First-principles data

PBE0 run on α-terbium (remark: 4f moments left out) finished: Tb spin moment = 0.39 μB; vs experiment: ordered moment 9.5 μB (hcp, for Tb, neutron diffraction)